At the HSE06+D3 level, molybdenum sulfide selenide (MoSeS) [P-3m1] shows a formation energy of -0.85 eV per atom.
According to hybrid DFT (HSE06), NaAsO2NH [R-3] has a calculated least direct gap of 5.48 eV.
According to DFT (r2SCAN), HfMn3 [P3m1] (no spin) has a shear modulus of 48.5 GPa and a Young's modulus of 136 GPa.
According to DFT (r2SCAN), wurtzite beryllium oxide [P63mc] has a formation energy of -2.98 eV per atom. Measurements on it find a formation enthalpy of -599 kJ/mol (298 K).